Calculated properties

Crystal	Space group	System	Functional	Remark	Result
PtCuF4	Immm, orthorhombic	-	DFT (PBEsol)	doubtful	theoretical density 7.122 g/cm3
Sn3Ge2Si7	P3m1	-	DFT (PBEsol)	doubtful: the gap is so narrow that the bands may be crossed or inverted	computed E_g^dir 0.058 eV
wurtzite InN	P63mc, hexagonal	(0001) plane strained biaxially by +1.5%	SCAN	-	elastic strain energy 4.352 meV atom⁻¹; average in-plane stress (tensile positive) 3.557 GPa
CoPt2Cu3	Pmmm, orthorhombic	-	OFR2	-	atomic volume 12.6 Å^3/atom
Cu2HgSiSeS2Te	Cm, monoclinic	+3% [001] uniaxial strain	DFT (PBEsol)	doubtful: the gap is so narrow that the bands may be inverted	effective mass of electrons 0.10 m0
Pb6STe5	C2/m, monoclinic	-	DFT (PBEsol)	-	E_f -0.38 eV per atom
NiCdF6	R-3, rhombohedral	-2% [0001] uniaxial strain	MN12-SX	-	computed bandgap 4.36 eV
vacancy-ordered double perovskite Rb2SeBr6	-	-1.2% [111] uniaxial strain	r2SCAN meta-GGA	-	atomic volume 33.1 Å^3/atom
MnNiGa	P63/mmc, hexagonal	-	DFT (PBEsol)	-	theoretical density 8.359 g/cm3; average nearest-neighbor distance ⟨d_NN⟩ 2.413 angstrom; unit cell dimension a 4.067 angstrom; c-axis length 5.086 angstrom; average of the 11 shortest interatomic distances from the Ga site 2.559 angstrom
HfZrTi2S4Se4	C2/m, monoclinic	pressurized to 4 GPa	SCAN+rVV10	-	atomic volume 20.5 Å^3/atom
CoPdAs	P4/nmm, tetragonal	-	WC	-	computed bandgap 0.00 eV
Pd5AuIn4	P4/mmm, tetragonal	(100) plane strained biaxially by +3%	r2SCAN meta-GGA	-	electronic density of states near the Fermi level (within about 0.2 eV) 0.331 states/eV per atom; elastic strain energy 8.270 meV atom⁻¹; average in-plane stress (tensile positive) 2.810 GPa
CoNiCuAl2	P3m1, trigonal	-	HSE06 hybrid DFT	-	electronic density of states near the Fermi level (within about 0.2 eV) 0.355 states/eV per atom
Ta2WFe	P4/mmm	spins alternating (001) planes	DFT-LDA	-	net spin moment 0.00 Bohr magnetons per atom
scheelite SrWO4	-	-	r2SCAN meta-GGA	-	effective mass of electrons 3.01 m0
SO2	Ima2, orthorhombic	-	SG4	-	computed E_g^dir 3.297 eV